Computed values

| Crystal | Case | Functional | Remark | Result |
|---|---|---|---|---|
| hydroxylated monoclinic HfO2(-111), with 2.3 terminal OH and 2.3 bridging OH per nm² | reaction O-H* + SiH2Me2 → O-SiHMe2* + H2 (first ligand exchange), simulation box cross-sectional area: 1.31 nm2 | r²SCAN+rVV10 | other bonds change too; charges from the smooth valence density | Bader charge on the reacting Si atom in the transition state 2.82 e |
| hydroxylated α-Al2O3 (0001) with a bridging OH density of 15.3 nm⁻² | reaction O-H* + SiHMe3 → O-SiMe3* + H2 (first ligand exchange), simulation box cross-sectional area: 1.37 nm2 | r²SCAN+rVV10 | charges from the smooth valence density | Bader charge on the reacting Si atom in the transition state 2.84 e |
| otherwise H-terminated 4H-SiC(11-20) | reaction CH3Cl(g) → CH3* + Cl* (dissociative adsorption; CH3 goes to the C atom and Cl to the Si atom) at two bonded surface atoms (bare Si and bare C), simulation box cross-sectional area: 1.07 nm2 | r²SCAN+rVV10 | charges from the smooth valence density | Bader charge on the reacting Si atom in the transition state 2.74 e; Bader charge on the reacting Cl atom in the transition state -0.57 e |
| amorphous SiO2 with 4.1 F per nm² | ligand transfer F* + Zn(CH3)2 → CH3* + ZnF(CH3), which hands CH3 to a top Si atom (originally bonded to 3 O and 1 F), 1.45 nm² cell | r²SCAN+rVV10 | one patch of a glass that a learned potential made; the surface is metastable, as it has a lower form | Bader charge of the reacting Si atom at the transition state 3.31 e; Bader charge of the reacting F atom at the transition state -0.86 e; Bader charge of the reacting Zn atom at the transition state 1.01 e; Bader charge of the reacting C atom at the transition state -0.67 e |
| β-Si3N4(0001) with F and NH coverages of 6.0 and 6.0 nm⁻² | etch step (*N)2(*NH)SiF + HCl(g) → (*N)(*NH)SiClF + *NH (HCl breaking the Si-N back bond (to *N)), simulation box with 1.50 nm² in-plane area | r²SCAN+rVV10 | the saddle covers only a later part of the step; charges from the smooth valence density | Bader charge of the reacting Si atom at the transition state 3.06 e; Bader charge of the reacting N atom at the transition state -1.97 e; Bader charge of the reacting Cl atom at the transition state -0.75 e; Bader charge of the reacting H atom at the transition state 0.46 e |